Simulation summary

With r2SCAN+U+rVV10, we obtain for Ag5CuCl8 in I-4 a Drude plasma energy ħΩ_p of 0.90 eV, a √⟨v_F²⟩ of 1.23 ×10⁵ m/s, a ρ0λ product of 82.4 ×10⁻¹⁶ Ω m², a plasma frequency along the direction where it is lowest of 0.76 eV, a maximum plasma frequency of 0.96 eV and a product of resistivity and electron mean free path along the most favourable axis of 74.0 ×10⁻¹⁶ Ω m².

With r2SCAN meta-GGA, we obtain for Li2Sm2Ge3 in Cmcm a spectral reflectance R(λ) at 450 nm of 46 %, a spectral reflectance R(λ) at 550 nm of 49 %, a spectral reflectance R(λ) at 633 nm of 46 % and a spectral reflectance R(λ) at 650 nm of 46 %.